DFT results

Crystal  Case  Functional  Remark  Shortest V–V distance [Å]  Minimum V–Al interatomic distance [Å]  Shortest Al–Al distance [Å]
amorphous Al3V (a-Al3V)  melt-quenched, begun with parallel moments  DFT-PBEsol  a learned potential made the glass  2.24  2.44  2.48